DFT results

* interstitial oxygen near the interface between amorphous SiO2 and the underlying amorphous InGaZnO4, host a-SiO2, depth from interface 2: 1.6 Å, bonded neighbors: 2 O at q = +2, 2 Si at q = -2, Fermi level: VBM of a-InGaZnO4, reservoir: O2 molecules: HSE06 hybrid DFT (remark: one site in one model; not converged with the cell's size; not checked against measurements) formation energy (charge 0) 1.34 eV
* gas-phase dissociative ionization e⁻ + Ir(CO)(CNMe) → Ir(CNMe)⁺ + CO + 2 e⁻, CNMe: methyl isocyanide: PBE0-D3(BJ)//ωB97X-D3(BJ) (remark: not checked against measurements) thermochemical threshold energy at 0 K 9.75 eV
* 4-layer MoSe2 with AbA BcB CaC AcA stacking, bottom-up stacking notation, uppercase anions: DFT-LDA (remark: not checked against measurements; the LDA lacks long-range dispersion) interlayer binding energy (per interface) 13.14 meV/Å²
* few-layer WS2 (4 layers, stacking order AbA CaC AcA CbC), bottom-up stacking notation, uppercase anions: optB86b-vdW (remark: not checked against measurements) valence band maximum relative to the vacuum above -5.402 eV, conduction band minimum relative to the vacuum above -4.255 eV
* C2/m β-Ga2O3 with 4.17% Ta-for-Ga substitution (1.6×10²¹ dopants per cm³), periodic array of neutral dopants, site beside 6 O, at the undoped r2SCAN lattice, site symmetry m: r2SCAN meta-GGA (remark: not checked against measurements) mean nearest-neighbor distance of Ta 2.050 Å, shortest nearest-neighbor distance of Ta 1.964 Å, longest nearest-neighbor distance of Ta 2.142 Å, displacement of Ta from the lattice site 0.05 Å, magnetic moment per dopant 1 μB, mean nearest-neighbor distance of the replaced atom in the undoped host 1.998 Å
* InGaZnO4 in a low-density amorphous state at 5.53 g/cm³, Zn atom (bonded to 4 O; 3.69 Å from the defect) at an O vacancy holding two H (charge 0; as two H on metals; the missing O was bonded to 4 In; nearest metals In at 2.1 Å, In at 2.3 Å, In at 2.3 Å, In at 2.5 Å and Zn at 3.5 Å): HSE06 on r²SCAN geometries (remark: such values missed their lab check; a learned potential made the glass; the structure isn't a minimum in HSE06) quadrupole coupling C_Q of ⁶⁷Zn -25.7 MHz
* unsaturated As bond with As, Ga and In back-bonds, one each, near the interface of Al2O3 on As-terminated In0.5Ga0.5As(001), 1.3 Å into the In0.5Ga0.5As from interface 1, the upper As-terminated (001) face of In0.5Ga0.5As against Al2O3, total charge 0, reaction: As-H + HF → As-F + H2: r2SCAN meta-GGA (remark: one path at one site in one model; an end point may not be fully relaxed; the path dips below its start; not checked against measurements) reaction energy (final less initial state) 0.23 eV
* SiO2 on Si(001) (model 3), O atom (bonded to 2 Si at 1.66 Å with an angle of 155°; 1.8 Å from the defect's centre; at the interface) at a Si vacancy (charge +1; spin moment 1 μB; 0.6 Å into the Si from the interface) in a stack: HSE06 hybrid DFT (remark: one small model of the interface; includes a wider rearrangement of the stack; atoms move off their sites; not converged with the cell's size) intrinsic-atomic-orbital (IAO) charge of O (ground state) -0.89 e
* AlAs (F-43m, No. 216), shear displacement of 1/2[1-10] across the (111) slip plane, shuffle set, εxx = εyy = −2% with x and y in the slip plane: LDA on r²SCAN geometries (remark: not checked against measurements) unstable stacking fault energy (also relaxed sideways) 861 mJ/m²
* clean Mo(110) surface versus an a-Ta2O5 surface with 4.7 OH groups per nm², initial uptake of MoO2Br2 with no inhibitor, under 10 Pa of precursor: transition-state theory on rev-vdW-DF2//r²SCAN+rVV10 (no better than guessing on published processes) (remark: this method missed its lab check on sticking probabilities; first steps on ideal surfaces, not a film's selectivity; one patch of a glass that a learned potential made; the limits are for a further step that takes 1 s or no time; the slab has a lower form; this approach missed its lab check on selectivity; uptake on Mo(110) may be too high) lower limit of log10 of the uptake rate on Mo(110) over that on Ta2O5 (550 °C) 0.0, upper limit of log10 of the uptake rate on Mo(110) over that on Ta2O5 (550 °C) 1.0
* amorphous mixed oxide of indium, gallium and zinc in the atomic proportions 5:1:6, Zn atom (neighbours O at 1.95, 2.07 and 2.17 Å; H at 1.65 Å; nearest metal Zn at 2.80 Å; 1.65 Å from the defect) at an O vacancy holding one H (charge 0; as H on metal; the missing O was bonded to 1 In and 3 Zn; nearest metals Zn at 1.9 Å, Zn at 2.0 Å, In at 2.2 Å, Zn at 2.2 Å and Zn at 3.1 Å): HSE06 on r²SCAN geometries (remark: a learned potential made the glass; it may ionize in a larger cell; this form is never the stable one in HSE06) net s spin on the atom (in its PAW sphere) 0.028 electrons, net p spin on the atom (in its PAW sphere) 0.038 electrons, net d spin on the atom (in its PAW sphere) 0.006 electrons
* gas-phase dissociative ionization e⁻ + SnCl(OEt) → Sn(OEt)⁺ + Cl + 2 e⁻: B2GP-PLYP-D3(BJ)//ωB97X-D3(BJ) (remark: not checked against measurements) thermochemical threshold energy at 0 K 10.44 eV
* ligand transfer from Al(CH3CH(CH2)CH3)3F* to TaF4* giving Al(CH3CH(CH2)CH3)2F* and Ta(CH3CH(CH2)CH3)F4* on Al-terminated Al3Ta(110): r²SCAN+rVV10//rev-vdW-DF2 (remark: this method puts whole depositions too far uphill) reaction energy (each species adsorbed separately) -0.50 eV
* monoclinic HfO2 (P21/c), Nb on Hf's site next to interstitial N, charge +2, C1 symmetry, local vibrational mode: the only one: PBEsol at r²SCAN's lattice (remark: its lab check passed, but had no case like this) harmonic wavenumber 898 cm-1
* tetragonal ZrO2, Fe_i: DD-RSH-CAM (remark: a lower state may be missing; this method missed its lab check on levels) zero phonon line (hole capture at charge +2) 3.50 eV, relaxation energy (hole capture at charge +2) 1.22 eV, mean phonon energy (hole capture at charge +2) 66 meV, lower bound on the Huang Rhys factor (hole capture at charge +2) 18.6, classical barrier to nonradiative capture (hole capture at charge +2) 1.06 eV, emission peak if radiative (hole capture at charge +2) 2.28 eV
* P-substituted 3C-SiC (F-43m, 1.56% of the C sublattice, dopant concentration 7.6×10²⁰ cm⁻³), periodic dopants in the neutral charge state, lattice vectors of the r2SCAN-relaxed undoped host, spin-orbit effects omitted: LAK on r²SCAN geometries (remark: the same calculation in HSE06 missed its lab check) calculated change in the band gap on doping (between the host-like band edges) -0.081 eV
* GaN (P63mc) with Be on 2.78% of the Ga sites (1.2×10²¹ cm⁻³), periodic array of neutral dopants, at the undoped r2SCAN lattice, no spin-orbit coupling: LAK on r²SCAN geometries (remark: not checked against measurements) band velocity relative to the undoped band's (corrected for the array's band folding, at the Fermi surface) 0.98, spectral weight kept by the unfolded band (at the Fermi surface) 90 %, share of the band on Be (at the Fermi surface) 0.6 %, share of the band on the replaced atom before doping (at the Fermi surface) 0.7 %
* amorphous Al2O3 with 7.2 OH per nm², C atom (bonded to 3 H and N; one of 2 alike) of intact adsorbed SiMe3(NMe2), coverage 0.90 per nm²: r²SCAN ΔSCF on r²SCAN+rVV10 geometries (remark: not checked against measurements; one small patch, and a learned potential made the glass; the surface is metastable, as it has a lower form) core-level C 1s binding-energy shift (relative to C bonded to 3 H and N in gaseous SiMe3(NMe2)) 0.04 eV, initial-state part of the C 1s shift (relative to C bonded to 3 H and N in gaseous SiMe3(NMe2)) 1.06 eV, final-state (screening) part of the C 1s shift (relative to C bonded to 3 H and N in gaseous SiMe3(NMe2)) -1.02 eV
* reaction Al(CH3)2(Cp)* → Al(CH3)(Cp)* + CH3* on Al/Ni-terminated NiAl(110): rev-vdW-DF2 (remark: this method missed its lab check) activation barrier from the adsorbed reactant 0.38 eV, energy of the transition state relative to the gas-phase reactant -0.88 eV
* wurtzite AlN(0001) thin film sandwiched between CoSi2(110) electrodes under short-circuit conditions, 8 cation monolayers, fluorite-structured CoSi2 epitaxially strained to the film, atomically sharp interfaces, single domain: r²SCAN+rVV10 (remark: the same calculation in HSE06 missed its lab check) electron barrier (interface that the polarization points away from) 1.72 eV, electron barrier (interface that the polarization points toward) 2.88 eV, hole barrier (interface that the polarization points away from) 3.23 eV, hole barrier (interface that the polarization points toward) 2.08 eV
* vacuum-separated Hf0.5Zr0.5O2 (001) slab containing 6 cation planes and constructed from the non-centrosymmetric orthorhombic structure (space group Pca2_1), polar axis c, Hf and Zr in alternate planes, 1×2 cell, with 2 × (OH⁻ added on the positive face and H⁺ added on the negative face), doped with 2 N for O and 1 O vacancy per 53 Å² cell, dopants in the outermost cation layer at the polarization's negative face: r²SCAN+rVV10 (remark: not checked against measurements; includes a lasting rearrangement of the host; sensitive to the arrangement of H; the k-mesh can miss a band edge) ionisation energy (polarization's positive face) 6.46 eV, ionisation energy (polarization's negative face) 6.55 eV, electron affinity (polarization's positive face) 2.65 eV, electron affinity (polarization's negative face) 2.74 eV, calculated band gap (counting any surface states) 3.81 eV
* Ti(0001) with 0.8 Cl per nm² on its terrace, etch step *Ti + *Cl → TiCl(g) (the Ti is an adatom, and takes Cl from the terrace), 1.19 nm² cell: r²SCAN+rVV10 (remark: not checked against measurements; r2SCAN+rVV10's magnetism here may be an artefact; the saddle may be that of another motion) activation barrier 0.22 eV, reverse barrier (from the adsorbed products) 0.18 eV
* hydrogen interstitial (H_i) in a-In-Ga-Zn-O with In:Ga:Zn = 4:2:3, +1 charge state, Zn–OH–In hydroxyl, d(Zn–O) = 1.95 Å, d(In–O) = 2.10 Å, d(H···O) = 1.55 Å to the next O: r2SCAN meta-GGA (remark: a learned potential made the glass; this method's wavenumbers just missed their lab check) harmonic O-H stretch wavenumber 2852 cm-1, O-H bond length 1.007 Å, Bader charge of H 0.62 e
* aqueous equilibrium [VOCl(OH)(H2O)3]⁺ + Cl⁻ + H⁺ ⇌ [VOCl2(H2O)3]⁺ + H2O: ωB97M-V/SMD//B3LYP-D4 with 12 explicit outer waters plus a DLPNO-CCSD(T) correction found without them (remark: not checked against measurements, and ωB97M-V/SMD's mean absolute error on binding constants is 1.8 log units) log10 of the equilibrium constant at 25 °C -3.5